[r²SCAN+rVV10] InSn2Bi (I-42d), (213) surface: surface energy = 0.57 J/m^2